Calculated properties

r²SCAN gives an O vacancy (charge +1; the missing O was bonded to 2 Ga and 1 Zn; nearest metals Ga at 1.9 Å, Zn at 2.0 Å, Ga at 2.2 Å, Ga at 3.7 Å and Zn at 3.9 Å) in amorphous oxide with a metal composition of In:Ga:Zn = 1:3:2 (remark: not checked against measurements; a learned potential made the glass; this form is never the stable one in HSE06) a square root of the second central moment of the full EPR spectrum due to In, Ga and H hyperfine interactions of 34.9 mT, an RMS field spread σ_B of the whole In, Ga and H EPR hyperfine pattern about its center of gravity (largest single-nucleus contribution excluded) of 6.3 mT and a fractional spin participation ratio in a supercell of approximately 170 atoms of 0.056. r2SCAN+rVV10 predicts that single Ag atom on free-standing monolayer 1H-MoS2 with a V_MoS6 vacancy complex (one Mo and its six S neighbours missing) (where it lands, in a periodic sheet of 74 atoms) has an energy of the highest occupied state referenced to the atom-side vacuum level of -5.84 eV and an E_LUMO vs. vacuum level on the side with the atom of -5.51 eV. rev-vdW-DF2 predicts that the transition state for inward diffusion of F at IrAl(110) with mixed Al/Ir termination (2.0 F atoms/nm², between its most stable site up to 2.15 Å deep and that 2.15 to 4.3 Å deep) has a maximum host-atom displacement Δr_max of 0.45 Å and a host-lattice strain energy of 2.72 eV. r²SCAN predicts that Mo on Zn's site in wurtzite ZnO (P63mc) (charge +4) has a Mo displacement from the ideal lattice site of 0.04 Å. HSE06 on r2SCAN geometries gives an O atom (bonded to 2 Ga and 2 Zn at 1.81 to 2.33 Å) in amorphous oxide with a metal composition of In:Ga:Zn = 1:2:1 (defect-free, quenched sample 1) (remark: such values missed their lab check; a learned potential made the glass) a ¹⁷O quadrupolar coupling constant C_Q of 2.92 MHz. transition-state theory on r2SCAN+rVV10 gives the reaction Si2H6(g) → Si2H5* + H* (dissociative adsorption) at two neighbouring top atoms (bare Si and bare Si) on Si(111) with H termination away from the reaction site (1.15 nm² cell) (remark: this method missed its lab check on barriers; the saddle may be that of another motion) a log₁₀ of the rate of crossing the barrier from the gas, per free site, in s⁻¹, at p = 1 Torr and T = 400 °C of 3.0, a log₁₀ of the rate of crossing the barrier from the gas, per free site, in s⁻¹, at p = 1 Torr and T = 600 °C of 2.8, a log₁₀ of the rate of crossing the barrier from the gas, per free site, in s⁻¹, at p = 1 Torr and T = 800 °C of 2.7, a log₁₀ of the rate of crossing the barrier from the gas, per free site, in s⁻¹, at p = 1 Torr and T = 1000 °C of 2.6, a log10 of the rate coefficient in s⁻¹ for crossing the barrier out of the adsorbed state at 400 °C of 11.5 and a log10 of the rate coefficient in s⁻¹ for crossing the barrier out of the adsorbed state at 600 °C of 11.6. PBEsol gives Ni vacancy diffusion in fcc Ni (path: a nearest-neighbour hop) (remark: the same calculation in RPBE missed its lab check) a ΔV_m (> 0 if the migration barrier rises under compression) of 1.6 Å3, a strain derivative of the migration barrier for biaxial strain in the (111) plane (tensile positive) of -33 meV/%, a lowest (signed) strain coefficient of the migration energy among orientations, under uniaxial tension along [100] of -85 meV/% and an upper limit over orientations of the slope of hopping barrier versus tensile strain, uniaxial loading along [100] of 33 meV/%. HSE06 predicts that an O vacancy near the SiO2/Si0.75Ge0.25(001) interface, with Si0.75Ge0.25 strained to Si (0.1 Å into the amorphous SiO2 from interface 1, total charge 0, reaction: Si-Si + HF → Si-F + H-Si) (remark: one path at one site in one model; not checked against measurements) has an energy change from the isolated neutral site and gaseous HF to the initial state of 0.06 eV, an E_TS − E(site⁰) − E(HF, gas) of 1.80 eV and a FS energy referenced to the separated reactants, neutral site and gas-phase HF of -1.20 eV. optB88-vdW on rev-vdW-DF2 geometries predicts that an ordered monolayer of the phosphonic acid C11H25O3P (R-PO(OH)2 → RPO3H* + ½ H2, R = undecyl) on pristine (100) face of TiN (3.2 molecules per nm², 2 per cell) (remark: this kind of calculation missed its lab check; such changes were mostly too negative; noisy by about 0.05 eV) has a work function difference (coated minus uncoated) of 0.36 eV. CCSD(T)//ωB97X-D3(BJ) predicts that the gas-phase ion-pair dissociation e⁻ + RhHCl → RhCl⁺ + H⁻ + e⁻ (remark: not checked against measurements) has a thermochemical threshold E_th(0 K) of 10.83 eV. HSE06 + Boltzmann transport with a constant mean free path gives PdSiY (Pmmn) (r2SCAN structure, axes a < c < b) (remark: the same calculation in r2SCAN missed its lab check; so anisotropic that a polycrystal's value can lie far from the mean) an effective carrier density derived from the magnitude of the averaged Hall coefficient at 295 K of 1.47 ×10²² cm⁻³ and a Hall-effect mobility at 295 K per nm of carrier mean free path of 1.64 cm2/V·s. rev-vdW-DF2 predicts that the band of the bend of OH bonded to Si (mixed with the rock of CH3 bonded to N; the higher in wavenumber of 2 such; one mode per cell) at the reacting site after the step O-H* + SiMe3(NMe2) → O-SiMe2(NMe2)* + CH4 on SiO2 (amorphous, surface OH: 4.1 nm⁻²) (1.5 nm² cell) (remark: not checked against measurements; one small patch, and a learned potential made the glass; the product may have lower forms) has a surface-normal component of the infrared intensity per cell of 19 km/mol. B2GP-PLYP-D3(BJ)//ωB97X-D3(BJ) gives the gas-phase ion-pair dissociation e⁻ + MoO2ClI → MoOClI⁺ + O⁻ + e⁻ (remark: not checked against measurements) a thermochemical threshold E_th(0 K) of 13.65 eV. r2SCAN+rVV10 gives La-substituted wurtzite Al0.67Sc0.33N (8.33% cation-site substitution) ((0001) film at +2% biaxial strain, one quasi-random Al28Sc16La4N48 cell) (remark: not checked against measurements) a clamped static relative permittivity perpendicular to the c axis of 11.50 and a clamped static relative permittivity along the c axis of 16.60. r2SCAN-D4//PBE0-D3(BJ) gives the gas-phase reaction Hf(OMe)3(OiPr) → Hf(OMe)2(OiPr) + OMe (remark: not checked against measurements) a BDE_298 of 459.3 kJ/mol. scalar-relativistic LDA gives a pair of neutral Ir and Hg atoms in vacuum (lowest electronic state found, relative to the separate atoms) (remark: not checked against measurements) an interatomic potential energy U(r) at r = 1 Å of 344.9 eV and an interatomic potential energy U(r) at r = 1.1 Å of 217.8 eV. r²SCAN gives the 32 In atoms in amorphous In-Ga-Zn oxide (In:Ga:Zn = 4:2:3) (defect-free, quenched sample 3) (remark: not checked against measurements; a learned potential made the glass) a SD over atoms of the In 1s chemical shift (initial state) of 0.28 eV, a lowest initial-state In 1s BE shift relative to the site average of -0.50 eV and a maximum initial-state In 1s binding-energy shift relative to the mean over these atoms of 0.70 eV. r2SCAN+rVV10 gives regular network Hf-O bond near the interface of a-InGa3Zn2O8 with an a-HfO2 overlayer (3.0 Å into the amorphous HfO2 from interface 1, total charge 0, reaction: among the atoms of Hf-O + HF, a step that breaks O-Hf, O-H, O-Hf, O-Hf, Hf-O, Hf-O and Hf-F and forms Zn-O, O-Hf, O-Hf, O-Hf, O-Hf, O-Hf, O-H, Hf-F, Hf-O, Hf-F and Hf-O) (remark: one path at one site in one model; may include a change elsewhere in the stack; not checked against measurements) a reaction energy, ΔE of 0.03 eV. LAK on r2SCAN geometries predicts that an O atom (bonded to 1 In, 1 Ga and 1 Zn; 3.27 Å from the defect) at an O vacancy (charge 0; the missing O was bonded to 2 In and 1 Ga; nearest metals Ga at 1.7 Å, In at 2.0 Å, In at 2.5 Å, Zn at 2.9 Å and In at 3.0 Å) in amorphous phase of InGaZnO4 (270 K/ps quench) (remark: such values missed their lab check; a learned potential made the glass) has a ¹⁷O quadrupolar coupling constant C_Q of 6.17 MHz. RPBE//rev-vdW-DF2 gives the reaction BBr3* → BBr2* + Br* on W(110) (remark: the saddle is mainly another motion than the bond's breaking) an intrinsic activation energy of the surface step, from the adsorbed reactant of 0.12 eV and a TS energy vs. gas-phase reactant of 0.21 eV. PBE0-D3(BJ) gives the gas-phase reaction Ta(OH) → Ta + OH (remark: not checked against measurements; spin-orbit coupling is treated only roughly) a BDE_298 of 450.0 kJ/mol and a ΔS_rxn at 298 K and 1 bar of 109 J/(mol K). r2SCAN+rVV10 gives Gd-substituted m-phase ZrO2 (P21/c) with a Gd cation fraction of 12.5% and a compensating O-vacancy fraction of 3.12% (clamped to the polar phase's (111) plane at +2% biaxial strain, in its own lowest orientation, one quasi-random Zr28Gd4O62 cell) an effective coordination number of gadolinium of 6.7, an average bond distance of Gd to its bonded neighbors of 2.316 Å, an effective coordination number of zirconium of 6.5, an average bond distance of Zr to its bonded neighbors of 2.135 Å, an effective coordination number of oxygen of 3.3 and an average bond distance of O to its bonded neighbors of 2.146 Å. PBE0-D3(BJ)/SMD//B3LYP-D4 predicts that Si–O bond cleavage by aqueous OH⁻ in the low-k organosilicate cluster model Si(CH3)(OH)2-OSi(OH)3 (3 further explicit waters, etchant at 1 mol/L, associative path) (remark: this method missed its lab check) has a ΔG_RC relative to isolated reactants (T = 25 °C) of -25.5 kJ/mol, a G(TS1) − G(separated reactants) for Si–O bond formation with H transfer at 25 °C of 37.0 kJ/mol, a Gibbs free energy change for forming the intermediate adduct from the separated reactants at 25 °C of 23.3 kJ/mol, a Gibbs free energy change ΔG on going from the separated reactants to the second TS (Si–O scission) at 25 °C of 40.0 kJ/mol and a Gibbs free energy of the product complex relative to the separated reactants at 25 °C of -12.5 kJ/mol. RPBE predicts that a Ti vacancy in Si2Ti (Cmcm) (remark: the same calculation in r2SCAN missed its lab check on diffusion in compounds) has an E_f,eff (300 °C, stoichiometric composition) of 0.81 eV. optB88-vdW//rev-vdW-DF2 predicts that N(CH3)2/δ-Ni2Si(100) (Ni-terminated, axes b < a < c) (remark: the same calculation in rev-vdW-DF2 missed its lab check) has a formation energy taking CH4(g), NH3(g) and H2(g) as reference states of 0.89 eV. r2SCAN+rVV10 predicts that the antipolar Pbca phase of HfO2 with 3.12% of the cations replaced by La, another 3.12% by Al and 1.56% of the O atoms removed for charge compensation (stress-free, one quasi-random Hf30LaAlO63 cell) has an effective coordination number of oxygen of 3.4 and an average bond distance of O to its bonded neighbors of 2.124 Å. r2SCAN+rVV10//rev-vdW-DF2 predicts that surface decomposition of AlH2(CH3)* to AlH(CH3)* + H* on the Al termination of θ-CuAl2(001) (remark: the same calculation in rev-vdW-DF2 missed its lab check) has an intrinsic activation energy of the surface step, from the adsorbed reactant of 0.51 eV and a TS energy vs. gas-phase reactant of -1.63 eV. RPBE//rev-vdW-DF2 gives atomic O adsorbed on Rh(111) precovered with 1.9 (Cp) per nm² (1.57 nm² cell) (remark: the same calculation in rev-vdW-DF2 missed its lab check on clean surfaces) an energy of formation from H2O(g) and H2(g) of 0.67 eV. PBE0-D3(BJ)//ωB97X-D3(BJ) gives gaseous MoBr3I (remark: the singlet is spin-contaminated, so the true gap may be twice this) a ΔE_ST (singlet minus triplet) of 34.2 kJ/mol. r2SCAN+rVV10 predicts that HfO2, antipolar o-phase (Pbca), Sn on 3.12% of cation sites, 3.12% of O sites vacant and uncompensated (stress-free, one quasi-random Hf31SnO62 cell) (remark: not checked against measurements) has a shortest pseudocubic lattice parameter of 4.984 Å, a b_pc (a_pc ≤ b_pc ≤ c_pc) of 5.054 Å and a longest pseudocubic lattice constant of 5.221 Å. r²SCAN predicts that nitrogen substituting for oxygen in amorphous gallium zinc oxide with Ga:Zn = 5:1 (at an O site originally bonded to Ga at 1.84 Å, Ga at 1.86 Å, Zn at 2.03 Å) (remark: a learned potential made the glass; not checked against measurements, and a related check on crystals missed; one site in one model) has a charge-state transition level (-1/+1) referenced to the VBM of 0.90 eV. PBEsol ΔSCF on r2SCAN+rVV10 geometries predicts that a surface Hf atom (bonded to 6 O, and to O of the adsorbate; 1.9 Å below the adsorbate-free surface's top heavy atom; one of 2 alike) beside intact adsorbed tricarbonyl(1,3-cyclohexadiene)ruthenium on monoclinic HfO2(-111) hydroxylated to 2.3 bridged and 2.3 terminal OH groups/nm² (coverage 0.76 per nm²) (remark: its lab check passed, but had no case like this; less sure for a transition metal in a compound) has a binding energy offset of the hafnium 4f7/2 photoemission peak from the substrate's own peak of 0.20 eV.